First-principles data

PBEsol gives the Lu(Hf) defect (8-fold site) in Hf3GeO8 (space group I-42m) (1 in 12) a calculated largest energy gap near the Fermi level of 4.569 eV and a calculated highest occupied to lowest unoccupied eigenvalue gap of 0.000 eV. PBEsol+DMFT predicts that a (110)-oriented MnGa2O4 surface (space group C2/m) (8.6 Å film) (remark: not the ground state) has a calculated band gap Eg of 2.62 eV. HSE06 predicts that a (10-10)-oriented CoPd surface (space group P-3m1) (9.1 Å film) has a calculated band gap Eg of 0.00 eV. Experimentally, bulk Pd0.5Co0.5 (alloy) has a band gap of 0 eV (metallic, no gap). r²SCAN gives the Mn(Pt) defect (site 1 of 2) in Ti2CrCoPt2Al2 (space group P-4m2) (1 in 8) a unit-cell edge length a of 4.262 Å, a cell parameter along the c axis of 6.095 Å, a mean dopant-site bond length (CN = 8) of 2.590 Å and a relative change in mean atomic volume of -0.744 %. PBEsol predicts that Be2Sn2PAs3 (space group C2) has an average electron effective mass of 0.30 m_e. PET-OMat-S (machine-learned potential) predicts that the Ti(V) defect in V2Ir9Zn (space group P4/mmm) (1 in 8) has a substitutional energy of -0.77 eV. optPBE-vdW predicts that Ni2PtAgCu4 (space group Pmm2) has an enthalpy of formation of 0.01 eV per atom. HSE06 predicts that a (001)-oriented K2TlCl3 surface (space group Immm) (20.0 Å film) has a surface energy of 0.26 J m-2.